Computed values

## fluorine-modified reconstructed m-HfO2(001), with O replaced by 2 F (0.9 per 100 Å²), recoil ejection of F from the surface, one trajectory with 8.717 eV imparted along the outward normal to the topmost atom, F, held to the surface by 2 F-Hf bonds, 1.06 nm² surface cell at 0 K
r2SCAN molecular dynamics results
remark: the fragment may still share charge with the slab where its flight was stopped
greatest force pulling the F back: 3.38 eV/Å
rise of the F at the greatest force: 0.72 Å
angle of its flight from the normal (as the F comes clear): 16 degrees
kinetic energy of its lateral motion (as the F comes clear): 0.17 eV
kinetic energy of the slab (as the F comes clear): 0.35 eV
largest displacement in the slab (as the F comes clear): 0.50 Å